{"formula": "BCl3 on α-cristobalite SiO2(101) with 4.9 single silanols per nm²", "case": "coverage 0.61 per nm², intact", "xc": "RPA+rSE@PBEsol//r2SCAN+rVV10", "remark": "not checked against measurements", "energy of adsorption, negative when adsorption is favorable [eV]": -0.60}